Computed values

Crystal & Symmetry & Case & Functional & Remark & Electron affinity (EA) [eV] & measured \\
\hline
In5PAs2Sb2 & I-4m2 & (100) facet, 6.6 Å film & HSE06 & - & 4.3 & - \\
ordered Hf0.75Zr0.25S2 & - & Te(S) center (next to 2 Hf and 1 Zr) in a sheet, 1 in 24 & mTASK & - & 4.6 & - \\
beta-sodium gallate & - & (010) facet, 3.6 Å film & r2SCAN+rVV10 & - & 2.9 & - \\
ordered MoSe1.5Te0.5 & Pm & ultrathin sheet, 1 layer & r2SCAN+rVV10 & doubtful & 5.3 & - \\
Pb3SSeTe & C2/m & (100) facet, 13.0 Å film & LDA & - & 3.9 & - \\
MgLa2P2 & P4/mbm & (101) facet, 10.6 Å film & OFR2 & - & 3.0 & - \\
InSbS & Cm & ultrathin sheet, 1 layer & HSE06+D3 & doubtful & 5.1 & - \\
BeCd2ZnS4 & R3m & (11-20) facet, 7.7 Å film & PBEsol & - & 4.0 & - \\
Zr2N2Se & P63/mmc & (10-11) surface, 12.2 Å film & HISS & - & 4.2 & - \\
SnWMoS6 & Cm & ultrathin sheet, 2 layers & mBEEF & - & 5.3 & - \\
alpha-tin monoxide & - & ultrathin sheet, 3 layers & r2SCAN+D3(BJ) & - & 3.8 & SnO (P4/nmm): electron affinity = 3.8 eV (printed film about 4 nm thick, UPS) \\
NaAgCdSe2 & P3m1 & (11-20) surface, 4.3 Å film & rMS-RPBEl & - & 2.3 & - \\
MoGaO3 & C2/c & (110) facet, 13.4 Å film & PBEsol & not the ground state & 4.0 & - \\
YSO & Cmce & (110) facet, 5.1 Å film & SCAN+rVV10 & - & 2.4 & - \\
GaB3N3P & P3m1 & (11-20) facet, 4.3 Å film & r2SCAN+rVV10 & - & 4.5 & - \\
Mg2HgZnS4 & I-42m & (100) surface, 8.5 Å film & PBEsol & - & 4.3 & - \\
germanium telluride (GeTe) & P3m1 & ultrathin sheet, 3 layers & r2SCAN+rVV10 & doubtful & 4.4 & GeTe (R3m): electron affinity = 4.2 eV (2e+20 carriers per cm³, from Al-Al2O3-GeTe junction, tunnelling) \\
NaVF4 & P21/c & (001) facet, 3.7 Å film & HISS & - & 1.8 & - \\
Rb2PtH6 & Fm-3m & (110) facet, 8.9 Å film & PBEsol & - & 1.6 & - \\
InSbSTe2 & Pm & sheet, 2 layers & HSE06+D3 & doubtful & 5.3 & - \\
MgLa2MnO6 & R-3 & (11-20) facet, 11.0 Å film & HISS & - & 3.8 & - \\
SnTeS4 & Pmn21 & ultrathin sheet, 3 layers & TASK & - & 4.8 & - \\
Mg2SeI2 & - & ultrathin sheet & PBEsol & - & 3.5 & - \\
β-SrHN & - & (010) facet, 9.7 Å film & HSEsol & - & 1.4 & - \\